Simulation summary

[HSE06 (relaxed in HSE06) + transition-state theory with r2SCAN prefactors] hydrogen interstitial (H_i) in amorphous InGaZnO4, mean over samples (remark: a learned potential made the glass; the activation energy is too high, to judge by measurements): base-10 logarithm of the defect diffusivity in cm²/s at 100 °C, Fermi energy at the conduction band edge, with trapping at charge -1 = -19.0, base-10 logarithm of the defect diffusivity in cm²/s at 200 °C, Fermi energy at the conduction band edge, with trapping at charge -1 = -15.2, base-10 logarithm of the defect diffusivity in cm²/s at 300 °C, Fermi energy at the conduction band edge, with trapping at charge -1 = -12.8, base-10 logarithm of the defect diffusivity in cm²/s at 400 °C, Fermi energy at the conduction band edge, with trapping at charge -1 = -11.1